Al(NMe2)3 adsorbed on bare RuAl(110), coverage 1.00 per nm², intact; r2SCAN+rVV10; largest-magnitude change in C-N bond length on adsorption (signed) 0.024 Å
SiMe2(NMe2)2 adsorbed on bare cubic TaN(100), distorted, coverage 0.65 per nm², intact; r2SCAN+rVV10 (remark: partly dissociated, with a bond stretched by over 18%; the thin slab distorts; the surface is metastable, as it has a lower form); largest-magnitude change in C-N bond length on adsorption (signed) 0.029 Å
SiH2(NHtBu)2 adsorbed on bare C54-TiSi2(001), coverage 0.64 per nm², intact; r2SCAN+rVV10 (remark: the thin slab distorts; the surface is metastable, as it has a lower form; at best metastable, as a reacted form is lower in r2SCAN+rVV10); largest-magnitude change in C-N bond length on adsorption (signed) 0.033 Å